DFT results

| crystal | space group | method | effective mass of electrons [mₑ] |
|---|---|---|---|
| BeZnS₂ | P-4m2, No. 115 | r2SCAN | 0.46 |
| MnHPO₃ | P2₁/c, No. 14 | r2SCAN+U | 5.30 |
| Gd5As2O10Br | C2/m | r2SCAN | 2.40 |
| Sm3CoAlS7 | P63 | r2SCAN | 8.90 |
| CsK3H4 | I4/mmm | r2SCAN+rVV10 | 0.54 |
| TaGaSr₄O₈ | Cmmm, No. 65 | r2SCAN | 1.20 |
| CaTlTeBr | R3m, No. 160 | r2SCAN+rVV10 | 1.30 |
| AcNa₂IO₆ | P2₁/c, No. 14 | r2SCAN | 0.61 |